Computed values

## trigonal MgTlO6I [P312], external pressure of 8 GPa
r2SCAN meta-GGA results
lowest optical phonon frequency at Γ (imaginary shown as negative): 88.71 cm^-1